Li2CoGeS4 (space group Pc), (010) surface, ending in LiCoS2 over S, from the bulk band edges
functional: DFT (r2SCAN)
ionization potential (IP): 5.9 eV

C3H9Cl3MnN2O2 (space group #29), (100) surface, H-terminated, with H beneath, from the bulk band edges
functional: hybrid DFT (HSE06)
ionization potential (IP): 6.3 eV

Ba1 O8 V3 (space group #11), (10-1) surface, O-terminated, with V, O, 2 O and VO2 beneath, from the bulk band edges
functional: r2SCAN+U
ionization potential (IP): 7.0 eV

Li2CuO2 (space group Immm), (101) surface, ending in Cu over Li, from the bulk band edges
functional: hybrid DFT (HSE06)
ionization potential (IP): 6.0 eV

Mg4Te3Se (space group P-4m2), (001) surface, ending in half a plane of Mg over Te, Mg, Te, Mg and Se, from the bulk band edges
functional: hybrid DFT (HSE06)
ionization potential (IP): 6.1 eV

Ba4 O8 Sb1 Y1 (space group #65), (010) surface, O-terminated, with Ba2O beneath, from the bulk band edges
functional: DFT (r2SCAN)
ionization potential (IP): 3.9 eV

H4 K5 N1 S17 Sn5 Zn4 (space group #119), (100) surface, S-terminated, with 2 K, Sn and ZnS5 beneath, from the bulk band edges
functional: hybrid DFT (HSE06)
ionization potential (IP): 5.5 eV

Na2 S2 Zn1 (space group #72), (110) surface, Na-terminated, with S beneath, from the bulk band edges
functional: DFT (r2SCAN)
ionization potential (IP): 4.1 eV

nickel hydrazinium sulfate (Ni(N2H5)2(SO4)2) (space group #2), (100) surface, terminated by O (out of SO2), with H, SO (out of SO2) and O beneath, from the bulk band edges
functional: hybrid DFT (HSE06)
ionization potential (IP): 8.7 eV

SrRh2O4 (space group Pmmn), (011) surface, ending in half a plane of O over Sr, 2 O and 4 Rh, from the bulk band edges
functional: hybrid DFT (HSE06)
ionization potential (IP): 5.0 eV

Bi1 Ni1 Tm1 (space group #216), (111) surface, Tm-terminated, with Ni beneath, from the bulk band edges
functional: DFT (r2SCAN)
remark: 4f levels left out
ionization potential (IP): 3.2 eV

LaAlH6 (space group R-3m), (11-20) surface, ending in 2 H over LaAlH2, from the bulk band edges
functional: hybrid DFT (HSE06)
ionization potential (IP): 6.4 eV

Ga1 Mg2 N4 V1 (space group #31), (010) surface, Mg2N2-terminated, with GaVN beneath, from the bulk band edges
functional: DFT (r2SCAN)
ionization potential (IP): 4.9 eV

fergusonite lutetium niobate, (010) surface, terminated by 2 O, with Lu beneath, from the bulk band edges
functional: DFT (r2SCAN)
ionization potential (IP): 7.8 eV

Cu3PSe4 (space group Pmn21), (100) surface, ending in CuPSe2 over Cu2Se2, from the bulk band edges
functional: hybrid DFT (HSE06)
ionization potential (IP): 5.8 eV

lithium tetrabromogallate (LiGaBr4) (space group #14), (010) surface, terminated by 2 Br (out of GaBr3), with GaBr (out of GaBr3), Br, Li, Li, Br and GaBr3 beneath, from the bulk band edges
functional: hybrid DFT (HSE06)
ionization potential (IP): 8.0 eV